First-principles data

## UK2Cs3O6 (space group No. 12)
r²SCAN results
mean Bader charge (Cs): 0.82 e
mean Bader charge (K): 0.84 e
mean Bader charge (U): 2.91 e
mean Bader charge (O): -1.18 e

## Ti3GaC (space group Pmmn)
r²SCAN results
mean Bader charge (Ti): 1.17 e
mean Bader charge (Ga): -1.45 e
mean Bader charge (C): -2.05 e

## ScTa2B6 (space group P6/mmm)
r²SCAN results
mean Bader charge (Sc): 1.51 e
mean Bader charge (Ta): 1.53 e
mean Bader charge (B): -0.76 e

## In5Zn2Hf4 (space group No. 10)
r²SCAN results
mean Bader charge (Hf): 1.07 e
mean Bader charge (Zn): -0.76 e
mean Bader charge (In): -0.55 e

## KErTe2 (space group R-3m)
r²SCAN+rVV10 results
mean Bader charge (K): 0.79 e
mean Bader charge (Er): 1.81 e
mean Bader charge (Te): -1.30 e

## Sn3Zr4Hf2C3 (space group No. 15)
r²SCAN results
mean Bader charge (Hf): 1.64 e
mean Bader charge (Zr): 1.61 e
mean Bader charge (Sn): -1.00 e
mean Bader charge (C): -2.24 e

## GaNaGeTe3 (space group No. 63)
r²SCAN+rVV10 results
mean Bader charge (Na): 0.86 e
mean Bader charge (Ga): 0.63 e
mean Bader charge (Ge): 0.50 e
mean Bader charge (Te): -0.66 e

## AuZrF6 (space group P-1)
r²SCAN+rVV10 results
mean Bader charge (Au): 1.31 e
mean Bader charge (Zr): 2.88 e
mean Bader charge (F): -0.70 e